formula  space group  method  configurational energy relative to the ordered Pmm2 structure containing 56% unlike pairs [meV per atom]
Cu4Ge2Se3S3  Pm, No. 6  PET-OMAD-S (machine-learned potential)  117.4